First-principles data

1. Ru(0001)-(1×1)-H with H in all fcc hollows, C atom (bonded to O, and to Ru of the surface) of intact adsorbed CO, adsorbed at an areal density of 0.99/nm²: PBEsol ΔSCF on r2SCAN+rVV10 geometries (remark: not checked against measurements) C 1s BE shift (after adding the work function of the surface without adsorbates, reference: C attached to O in CO vapor) -5.29 eV
2. α-cristobalite SiO2(101) with 2.4 OSiMe3 and 2.4 OH per nm², C atom (bonded to 2 H, C and Al; C-C 1.53 Å, C-Al 1.97 Å; one of 2 alike) of intact adsorbed AlEt3, coverage 0.61 per nm²: PBEsol ΔSCF on r2SCAN+rVV10 geometries (remark: not checked against measurements; one of several forms of this termination) carbon 1s core-electron binding energy shift (ΔCEBE) from C bonded to 2 H, C and Al in an isolated Al(C₂H₅)₃ molecule -1.86 eV
3. bare Mo(110) surface, C atom (in C2H5S; bonded to 3 H and C) of the adsorbed product of the step EtSH → SEt* + H* (EtSH dissociates at a bond to H), adsorbed at an areal density of 0.89/nm²: RPBE ΔSCF on r2SCAN+rVV10 geometries (remark: not checked against measurements; the product may have lower forms) core-level C 1s binding-energy shift (relative to C bonded to 3 H and C in gaseous EtSH, after adding the adsorbate-free surface's work function) -1.22 eV
4. hydroxylated α-Al2O3(0001), with 15.3 bridging OH per nm², C atom (in C3H9Si; bonded to 3 H and Si; one of 3 alike) of the adsorbed product of the step O-H* + SiMe3Cl → O-SiMe3* + HCl, coverage 0.73 per nm²: PBEsol ΔSCF on r2SCAN+rVV10 geometries (remark: not checked against measurements; the product may have lower forms) C 1s XPS chemical shift vs. C bonded to 3 H and one Si in gas-phase TMCS -1.79 eV